{"compound": "TaNbW2S2O6", "space_group": "Cm, No. 8", "method": "PBE", "remark": "doubtful: the cell and its end members may not have kept one structure", "energy of mixing ΔE_mix (reference states: TaNbW2O8 and TaNbW2S8, both in space group Cmm2) [meV/atom]": 146.4}